Task: estimate the HSE06 ΔSCF on r²SCAN+rVV10 geometries result for an O atom (in a molecule with no bond to the surface; bonded to H and C; donating an H bond to O) of intact adsorbed acetic acid on Si(100)-(2×1), with one OH and one H on each dimer, and every OH on the same side of the row (coverage 0.85 per nm²) (remark: not checked against measurements; at best metastable, as a reacted form is lower).
Answer: change in oxygen 1s binding energy from that of oxygen bonded to hydrogen and carbon in AcOH vapor -2.04 eV

Task: estimate the r2SCAN meta-GGA result for interstitial H in Cu (Fm-3m).
Answer: Ω_rel (supercell size: 216 sites) 2.8 Å^3, separation between the defect atom and its nearest Cu neighbour 1.83 Å and Bader charge of the H defect atom -0.28 e

Q: What does a collision-limit estimate on r²SCAN-D4//PBE0-D3(BJ) give for the gas-phase reaction Ge(nacnac)2 → Ge(nacnac) + nacnac (nacnac: N,N'-dimethyl-2,4-pentanediiminato) (remark: not checked against measurements; a ground state's spin is unsure)?
A: The log10 of the upper limit to the high-pressure-limit rate constant (s⁻¹) at 200 °C is 7.7, the log10 of the upper limit to the high-pressure-limit rate constant (s⁻¹) at 300 °C is 10.1 and the log10 of the upper limit to the high-pressure-limit rate constant (s⁻¹) at 400 °C is 11.8.

Q: What does r²SCAN+rVV10 give for the reaction O-H* + Hf(NMe2)4 → O-Hf(NMe2)3* + HNMe2 (Hf(NMe2)4 = tetrakis(dimethylamido)hafnium) at a full inhibitor layer of trimethoxy(propyl)silane (bound by Si(nPr)(OMe)3 + H* → SiC5H13O2* + CH4O; 2.5 per nm²) on OH-terminated amorphous HfO2 (6.7 OH nm⁻²) (surface cell area 1.19 nm²) (remark: not checked against measurements; an unconfirmed saddle; one patch of a glass that a learned potential made)?
A: The ΔE‡ relative to the separated reactants is 1.74 eV, the transition-state energy relative to the adsorbed state is 2.43 eV and the ΔETS = ETS(with inhibitor) − ETS(without inhibitor), best site on each surface is 3.80 eV.

Task: estimate the ωB97X-D3(BJ) result for gaseous GaH(NH3) (name: amminehydridogallium).
Answer: r(Ga-H) (center to ligand) 1.691 Å, d(Ga–N) 2.421 Å and θ(H–Ga–N) 81 degrees

Q: What does ωB97X-D3(BJ) give for gaseous GeH2(tBu)⁻ (singlet, anion of: (tert-butyl)dihydridogermanium)?
A: The r(Ge-H) (center to ligand) is 1.615 Å, the r(Ge-C) (center to ligand) is 2.063 Å, the θ(C–Ge–H) is 95 degrees and the H-Ge-H bond angle is 94 degrees.

Task: estimate the r²SCAN + Boltzmann transport result for ideal flat Si-terminated WSi2(001) surface of the C11b phase, free of adsorbates (as-cut d12 = 1.29 Å, second layer (W), 1x1 surface unit cell) (remark: this method missed its lab check on pure metals).
Answer: fraction of drift momentum lost in surface scattering, 1 - p (0 if specular) 0.000, (ρ − ρ_bulk)·d per surface of a thick film 0.02 μΩ cm nm, unrelaxed 1 − p, with p the Fuchs specularity parameter (0 for specular reflection) 0.000 and Δρ·d per surface, thick-film limit, p = 0 55.82 μΩ cm nm

Q: What does optB88-vdW//rev-vdW-DF2 give for the reaction Rh(CF3C(O)CC(CF3)O)(CO)2* → Rh(CO)2* + CF3C(O)CC(CF3)O* on Rh(111) (remark: this method puts whole depositions too far uphill)?
A: The ΔE of reaction with adsorbates at infinite separation is 0.05 eV.